Simulation summary

Calculations on ScFe2BC (#63) with r²SCAN yield a slope of ln(magnetic moment) vs. ln(volume) of 1.83 and a modulus of hydrostatic compression of 183 GPa.
With r²SCAN, we obtain for CoRh4Ga5 (P4/mmm) a slope of ln(magnetic moment) vs. ln(volume) of 1.75 and a modulus of hydrostatic compression of 201 GPa.
Calculations on Ni (#139) with r²SCAN yield a slope of ln(magnetic moment) vs. ln(volume) of 0.73 and a modulus of hydrostatic compression of 213 GPa. Measurements on Ni (Fm-3m) find a bulk modulus of 177.3 GPa (293 K, unmagnetised, soft).
Calculations on AuCrTe4 (#10) with r2SCAN+rVV10 yield a slope of ln(magnetic moment) vs. ln(volume) of 0.38 and a modulus of hydrostatic compression of 34.2 GPa.
Calculations on HfNb2Co9 (#166) with r²SCAN yield a slope of ln(magnetic moment) vs. ln(volume) of 1.13 and a modulus of hydrostatic compression of 179 GPa.
With r²SCAN, we obtain for LaFeCo2 (#166) a slope of ln(magnetic moment) vs. ln(volume) of 0.83 and a modulus of hydrostatic compression of 85.2 GPa.
With r²SCAN, we obtain for CaFeRuGe2 (I-4m2) a slope of ln(magnetic moment) vs. ln(volume) of 0.50 and a modulus of hydrostatic compression of 106 GPa.
Calculations on La3Fe7Ga2 (#166) with r²SCAN yield a slope of ln(magnetic moment) vs. ln(volume) of 0.69 and a modulus of hydrostatic compression of 81.4 GPa.
Calculations on Sc3In (Pm-3m) with r²SCAN yield a slope of ln(magnetic moment) vs. ln(volume) of 0.14 and a modulus of hydrostatic compression of 65.6 GPa.
Calculations on TiCoGe2 (#55) with r²SCAN yield a slope of ln(magnetic moment) vs. ln(volume) of 23.0 and a modulus of hydrostatic compression of 152 GPa.
With r²SCAN, we obtain for CuNi2Se4 (#65) a slope of ln(magnetic moment) vs. ln(volume) of 6.22 and a modulus of hydrostatic compression of 84.4 GPa.
Calculations on CrBe12 (I4/mmm) with r²SCAN yield a slope of ln(magnetic moment) vs. ln(volume) of 1.75 and a modulus of hydrostatic compression of 120 GPa.